First-principles data

compound; space group; functional; convex hull distance ΔE_hull [meV per atom]; crystal binding energy relative to isolated atoms [eV atom⁻¹]; D_calc [g cm⁻³]; heat of formation with spin-orbit effects included [eV atom⁻¹]
triclinic C8H12BiCu2I5N4; P-1, #2; r2SCAN+rVV10; 209; 4.08; 3.55; -0.104